Simulation summary

Crystal  Symmetry  Method  Result
Gd$_2$Be$_2$GeO$_7$  P-42$_1$m  DFT (r2SCAN)  mean Bader atomic volume of gadolinium 14.3 Å3; mean Bader atomic volume of beryllium 1.4 Å3; mean Bader atomic volume of germanium 7.2 Å3; mean Bader atomic volume of oxygen 13.7 Å3
MoCoP  Pnma  DFT (r2SCAN)  mean Bader atomic volume of molybdenum 12.9 Å3; mean Bader atomic volume of cobalt 9.9 Å3; mean Bader atomic volume of phosphorus 13.0 Å3